Within AMSET (on r²SCAN's bands), Te2Se (P63mc, #186) is found to have an electron mobility μn in the solar cell of 214.7 cm2/V·s and a hole drift mobility in the PV cell of 76.1 cm2/V·s.
Within AMSET (on r²SCAN's bands), Ca3UAs4 (I4/mmm, #139) is found to have an electron mobility μn in the solar cell of 5.8 cm2/V·s and a hole drift mobility in the PV cell of 12.7 cm2/V·s.
Sm2PdO4 (P21/c, #14) (light: 405, lifetime: 1, gap: HSE06, bands: semilocal) was studied in AMSET (on r²SCAN's bands), where its electron mobility μn in the solar cell equals 6.2 cm2/V·s and its hole drift mobility in the PV cell equals 3.9 cm2/V·s.
Within AMSET (on r²SCAN's bands), SrZrSe3 (Pnma, #62) is found to have an electron mobility μn in the solar cell of 18.0 cm2/V·s and a hole drift mobility in the PV cell of 28.2 cm2/V·s.
Within AMSET (on r²SCAN's bands), As2TeSe2 (C2/m, #12) is found to have an electron mobility μn in the solar cell of 164.6 cm2/V·s and a hole drift mobility in the PV cell of 44.3 cm2/V·s.
Within AMSET (on r²SCAN's bands), Ge4SiS6 (Cc) is found to have an electron mobility μn in the solar cell of 10.8 cm2/V·s and a hole drift mobility in the PV cell of 7.3 cm2/V·s.
Sc2Se2S (Fddd, #70) (light: lamp, lifetime: 1, gap: HSE06, bands: semilocal) was studied in AMSET (on r²SCAN's bands), where its electron mobility μn in the solar cell equals 60.8 cm2/V·s and its hole drift mobility in the PV cell equals 60.8 cm2/V·s.
Within AMSET (on r²SCAN's bands), irarsite (IrAsS) (P213, #198) (light: lamp, lifetime: 1, gap: G0W0, bands: semilocal) is found to have an electron mobility μn in the solar cell of 190.2 cm2/V·s and a hole drift mobility in the PV cell of 173.4 cm2/V·s.
InGaSeS2 (Cmc21, #36) was studied in AMSET (on r²SCAN's bands), where its electron mobility μn in the solar cell equals 187.6 cm2/V·s and its hole drift mobility in the PV cell equals 15.8 cm2/V·s.
BeCdSn2P4 (I-4, #82) was studied in AMSET (on r²SCAN's bands), where its electron mobility μn in the solar cell equals 618.4 cm2/V·s and its hole drift mobility in the PV cell equals 296.2 cm2/V·s.
Within AMSET (on r²SCAN's bands), InGeSe (R-3m, #166) is found to have an electron mobility μn in the solar cell of 2622.7 cm2/V·s and a hole drift mobility in the PV cell of 343.1 cm2/V·s.
Within AMSET (on r²SCAN's bands), Sb4SiSe8 (F-43m, #216) is found to have an electron mobility μn in the solar cell of 121.9 cm2/V·s and a hole drift mobility in the PV cell of 33.5 cm2/V·s.